Computed values

Calculations on the (V_{N} + Y_{Al}) complex in 2H-AlN (charge -2, spin 1/2, about Cs symmetry, nucleus: Al with 3 N at 1.93 to 1.98 Å, 2.8 Å from the atom with the most spin) with HSE (remark: the isotropic part lacks core polarization) yield an aluminum-27 A-tensor principal value closest to zero of -52.5 MHz, a principal ²⁷Al hyperfine coupling of second-largest magnitude of -59.7 MHz and a principal ²⁷Al hyperfine coupling of largest magnitude of -67.7 MHz.